DFT results

A Zn atom (neighbours O at 1.90, 1.94 and 1.99 Å; H at 1.73 Å; nearest metal Ga at 2.63 Å; 1.73 Å from the defect) at an O vacancy with one H 2.8 Å away (charge -1; as H on metal; the missing O was bonded to 2 Ga and 1 Zn; the metals nearest to the vacant site are Ga at 1.5 Å, Ga at 1.5 Å, Zn at 2.6 Å, Ga at 3.5 Å and Zn at 3.5 Å) in amorphous Ga-Zn oxide (Ga:Zn = 2:1) was studied in r²SCAN ΔSCF (remark: not checked against measurements; a learned potential made the glass; metals trap two of the electrons; without the cell's charged background, about 0.2 eV higher per unit of positive charge), where its core-level Zn 2p binding-energy shift (relative to its element's mean in the defect-free film) equals -0.42 eV.
Within HSE06 ΔSCF on r²SCAN geometries, a sulfur divacancy in cubic zinc(II) sulfide (charge 0, atom: Zn with 2 S at 2.41 to 2.47 Å and 2 Zn at 2.64 to 2.86 Å, part of the defect) (remark: such values missed their lab check, which had only other elements) is found to have a core-level Zn 2p binding-energy shift (relative to the perfect crystal) of 0.36 eV.
A Zn atom (with a share of the trapped electrons; neighbours O at 2.00, 2.08 and 2.18 Å; nearest metal Zn at 2.53 Å; 1.83 Å from the defect) at an O vacancy holding one H (charge -1; as H on metal; the missing O was bonded to 4 Zn; nearest metals Zn at 1.7 Å, Zn at 1.8 Å, Zn at 1.9 Å, Zn at 2.1 Å and Zn at 3.2 Å) in a-In-Zn-O (cation ratio In:Zn = 1:5) was studied in LAK ΔSCF on r²SCAN geometries (remark: not checked against measurements; a learned potential made the glass; it may ionize in a larger cell; metals trap two of the electrons, and in HSE06 such forms are almost never as stable as charge +1; without the cell's charged background, about 0.2 eV higher per unit of positive charge), where its core-level Zn 2p binding-energy shift (relative to its element's mean in the defect-free film) equals -0.38 eV.
A Zn atom (neighbours O at 1.96, 1.98, 2.14 and 2.37 Å; H at 1.61 Å; nearest metal Ga at 2.65 Å; 1.61 Å from the defect) at an O vacancy holding one H (charge -1; as H on metal; the missing O was bonded to 2 In, 1 Ga and 1 Zn; nearest metals In at 1.8 Å, In at 2.2 Å, Ga at 2.4 Å, Zn at 2.8 Å and Zn at 3.4 Å) in amorphous multicomponent oxide with In, Ga and Zn cations in a mole ratio of 2:1:3 was studied in HSE06 ΔSCF on r²SCAN geometries (remark: not checked against measurements; a learned potential made the glass; it may ionize in a larger cell; metals trap two of the electrons, and in HSE06 such forms are almost never as stable as charge +1; includes a lasting rearrangement of the glass; without the cell's charged background, about 0.2 eV higher per unit of positive charge), where its core-level Zn 2p binding-energy shift (relative to its element's mean in the defect-free film) equals 0.07 eV.
A Zn atom (neighbours O at 1.91, 1.95 and 2.08 Å; H at 1.71 Å; nearest metal Zn at 2.58 Å; 1.71 Å from the defect) at an O vacancy holding two H (charge 0; as two H on metals; the missing O was bonded to 4 Zn; nearest metals Zn at 1.8 Å, Zn at 2.1 Å, Zn at 2.4 Å, Zn at 2.8 Å and Ga at 3.4 Å) in amorphous In-Ga-Zn oxide (In:Ga:Zn = 1:3:6) was studied in LAK ΔSCF on r²SCAN geometries (remark: not checked against measurements; a learned potential made the glass), where its core-level Zn 2p binding-energy shift (relative to its element's mean in the defect-free film) equals 0.12 eV.
Within LAK ΔSCF on r²SCAN geometries, a Zn atom (neighbours O at 1.85, 1.89, 2.07 and 2.13 Å; nearest metal Zn at 2.75 Å) in amorphous multicomponent oxide with In, Ga and Zn cations in a mole ratio of 2:3:1 (sample 8, generated by quenching, no defect introduced) (remark: not checked against measurements; a learned potential made the glass) is found to have a core-level Zn 2p binding-energy shift (relative to its element's mean in the defect-free film) of 0.25 eV.
Within HSE06 ΔSCF on r²SCAN geometries, a tin substitutional on zinc in cubic zinc(II) selenide (charge +2, atom: Zn with 4 Se at 2.42 to 2.55 Å, 4.1 Å from the defect) (remark: such values missed their lab check, which had only other elements) is found to have a core-level Zn 2p binding-energy shift (relative to the perfect crystal) of 0.76 eV.
The metal atom (of those within 4 Å) whose 1s level changes most at interstitial H (charge +1) in amorphous multicomponent oxide with In, Ga and Zn cations in a mole ratio of 1:2:1 was studied in r²SCAN ΔSCF (remark: not checked against measurements; a learned potential made the glass; without the cell's charged background, about 0.2 eV higher per unit of positive charge; some sites include a lasting rearrangement of the glass), where its core-level Zn 2p binding-energy shift (relative to its element's mean in the defect-free film, highest of 13 sites where that is Zn) equals 0.94 eV.